Calculations on Sr3PtO6 (strontium platinum oxide) (R-3) with DFT-r2SCAN yield a Sr c-axis RMS displacement at 298 K of 0.098 angstrom, a Sr RMS displacement ⊥ c at 298 K of 0.083 angstrom, a Pt c-axis RMS displacement at 298 K of 0.074 angstrom, a Pt RMS displacement ⊥ c at 298 K of 0.064 angstrom, an O c-axis RMS displacement at 298 K of 0.102 angstrom and an O RMS displacement ⊥ c at 298 K of 0.092 angstrom.

With r2SCAN+rVV10, we obtain for Cs2PdCl4 (cesium palladium chloride) (P4/mmm) a specific heat cv at 298 K of 0.323 J g⁻¹ K⁻¹.